1. stannite CZTS, +1.6% biaxial strain in the (001) plane, other dimensions held: PBE energy relative to the unstrained cell 4.271 meV/atom, mean in-plane stress, positive in tension 2.212 GPa
2. Ba2ZrTiO6 (P4/mmm), -2% biaxial strain in the (110) plane: rigid-ion Morse (force field) energy relative to the unstrained cell 11.07 meV/atom, mean in-plane stress, positive in tension -6.714 GPa
3. rhombohedral ordered ZnS<sub>0.5</sub>Te<sub>0.5</sub> (R3m), +2.25% uniaxial strain along [0001], other dimensions held: MACE-MPA-0 (machine-learned potential) energy relative to the unstrained cell 3.825 meV/atom, uniaxial stress, positive in tension 2.163 GPa
4. monoclinic Ir<sub>3</sub>Te<sub>5</sub>Se (Cm), +1.6% biaxial strain in the (010) plane: PET-MAD-S 1.6 (machine-learned potential) energy relative to the unstrained cell 6.016 meV/atom, mean in-plane stress, positive in tension 2.523 GPa
5. cubic LiCuTi<sub>4</sub>S<sub>8</sub> (F-43m), +2% uniaxial strain along [111], other dimensions held: PBE energy relative to the unstrained cell 2.828 meV/atom, uniaxial stress, positive in tension 2.416 GPa
6. zincblende gallium phosphide (F-43m), +2.4% biaxial strain in the (001) plane: MACE-MPA-0 (machine-learned potential) energy relative to the unstrained cell 8.861 meV/atom, mean in-plane stress, positive in tension 2.806 GPa
7. orthorhombic TiV<sub>2</sub>NbO<sub>8</sub> (Cmmm), +2.4% biaxial strain in the (100) plane, other dimensions held: r2SCAN (remark: doubtful) energy relative to the unstrained cell 22.50 meV/atom
8. rhombohedral ordered Ga<sub>0.5</sub>Al<sub>0.5</sub>P<sub>0.5</sub>Sb<sub>0.5</sub> (R3m), -1% biaxial strain in the (0001) plane: MACE-MPA-0 (machine-learned potential) energy relative to the unstrained cell 1.995 meV/atom, mean in-plane stress, positive in tension -1.291 GPa